Simulation summary

PbSiC₂ (P3m1, #156) (lattice parameters set to SnSiC₂ values) was studied in r2SCAN, where its hole conductivity effective mass (directional harmonic mean) equals 0.424 m₀.

Ge₄SSe₂Te (Pm, #6) (uniaxial [100] strain of +3.6%) was studied in rev-vdW-DF2, where its hole conductivity effective mass (directional harmonic mean) equals 0.798 m₀, its E_strain equals 1.757 meV per atom and its tension-positive uniaxial stress equals 0.650 GPa.

Within LAK, BaSrZrPbO₆ (F4̄3m, #216) (remark: doubtful) is found to have a hole conductivity effective mass (directional harmonic mean) of 1.344 m₀.

Within PBE, Cu₂InGaS₄ (I4̄, #82) (biaxially strained by -1% in the (001) plane) is found to have a hole conductivity effective mass (directional harmonic mean) of 0.217 m₀, an E_strain of 1.100 meV per atom and a direction-averaged in-plane stress σ_ip (positive for tension) of -0.806 GPa.

InAlO₃ (R3̄c, #167) was studied in PW91, where its hole conductivity effective mass (directional harmonic mean) equals 2.099 m₀, its G_H equals 94.93 GPa, its Young's modulus E in the Hill approximation equals 242.7 GPa, its C11 equals 347.6 GPa and its C12 equals 174.6 GPa.

LiGaS₂ (lithium gallium disulfide) (R3m, #160) was studied in PBEsol+D3, where its hole conductivity effective mass (directional harmonic mean) equals 0.570 m₀.

Within r2SCAN, GeSi2 (P3m1) (+2% uniaxial strain along [0001]) is found to have a hole conductivity effective mass (directional harmonic mean) of 0.176 m₀, an E_strain of 4.655 meV per atom and a tension-positive uniaxial stress of 3.546 GPa.

Bi2FeAlO6 (R3) (+1.6% biaxial strain in the (11-20) plane) was studied in PBE (remark: doubtful), where its hole conductivity effective mass (directional harmonic mean) equals 2.994 m₀.

antifluorite dilithium telluride (external pressure of 1 GPa) was studied in TASK, where its hole conductivity effective mass (directional harmonic mean) equals 0.556 m₀.

Within GLLB-SC, Ca₂NF (calcium nitride fluoride) (P3̄m1, #164) (remark: doubtful) is found to have a hole conductivity effective mass (directional harmonic mean) of 1.939 m₀.

h-boron nitride (P6₃/mmc, #194) (biaxially strained by +1% in the (0001) plane) was studied in rev-vdW-DF2 (remark: doubtful), where its hole conductivity effective mass (directional harmonic mean) equals 1.181 m₀.

Within PBE+D3(BJ)+SOC, rock-salt caesium iodide (biaxially strained by +1.5% in the (001) plane) is found to have a hole conductivity effective mass (directional harmonic mean) of 1.091 m₀, an E_strain of 2.160 meV per atom and a direction-averaged in-plane stress σ_ip (positive for tension) of 0.385 GPa.